Calculated properties

- F on O's site in a stack of amorphous Al2O3 between Ru(0001) electrodes, 4.3 Å from the electrode's outer plane at interface 1, in the amorphous Al2O3, at a site bonded to 3 Al, 10.5×10¹³ per cm²: LAK (remark: one site in one model; another form of the defect shifts it differently; only its sign was checked against measurements) electron Schottky barrier shift (positive if the effective work function rises) -1.09 eV
- H substituting for O in a stack of amorphous HfO2 sandwiched between TiN(001) electrodes, 1.8 Å from the outermost atomic plane of the electrode at interface 1, coordinated by 2 Hf and 1 Ti, 8.6×10¹³ cm⁻²: r2SCAN (remark: one site in one model; only its sign was checked against measurements) electron Schottky barrier shift (positive if the effective work function rises) -0.09 eV